Computed values

Formula & Symmetry & Functional & Result \\
\hline
Cr₂MoSi₆ & C222, no. 21 & DFT (r2SCAN) & nearest neighbours (Cr–Si) 2.44 Å; nearest neighbours (Si–Si) 2.44 Å; nearest neighbours (Mo–Si) 2.54 Å \\
BaSrPdSi3 & Fmmm & DFT (r2SCAN) & nearest neighbours (Pd–Si) 2.39 Å; nearest neighbours (Si–Si) 2.39 Å; nearest neighbours (Ba–Pd) 3.40 Å; nearest neighbours (Sr–Si) 3.40 Å \\
BaNi₂Sb₂ & C2/m, no. 12 & DFT (r2SCAN) & nearest neighbours (Ni–Sb) 2.50 Å; nearest neighbours (Ba–Ni) 3.34 Å \\
Br₂ClLu & C2, no. 5 & r²SCAN+rVV10 & nearest neighbours (Lu–Cl) 2.59 Å; nearest neighbours (Lu–Br) 2.73 Å \\
AuCsF₆K & Cm, no. 8 & DFT (r2SCAN) & nearest neighbours (Au–F) 1.94 Å; nearest neighbours (K–F) 2.78 Å; nearest neighbours (Cs–F) 2.92 Å \\
CaIrSnZn & Cmc2₁, no. 36 & DFT (r2SCAN) & nearest neighbours (Ir–Zn) 2.62 Å; nearest neighbours (Ir–Sn) 2.68 Å; nearest neighbours (Ca–Ir) 2.93 Å \\
BiCaEu₂Na₃Sb₂ & Amm2, no. 38 & r²SCAN+rVV10 & nearest neighbours (Na–Bi) 3.09 Å; nearest neighbours (Na–Sb) 3.09 Å; nearest neighbours (Ca–Sb) 3.37 Å; nearest neighbours (Eu–Sb) 3.41 Å \\
HfIn₃Zr₁₂ & P4/mmm, no. 123 & DFT (r2SCAN) & nearest neighbours (Zr–Zr) 3.14 Å; nearest neighbours (Zr–In) 3.16 Å; nearest neighbours (Hf–Zr) 3.17 Å \\